Computed values

[RS-DDH] BiCl₆MgTl in #149, +2.4% biaxial strain in the (11-20) plane, other dimensions held: calculated band gap = 5.65 eV
[HSE] rubidium hydrosulfide (RbHS) in #107: calculated band gap = 3.89 eV
[DD-RSH-CAM] Al₅As₆In in #21: calculated band gap = 2.29 eV
[DD-PBE0] KB3S5 in P1, -1.2% uniaxial strain along [010]: calculated band gap = 4.35 eV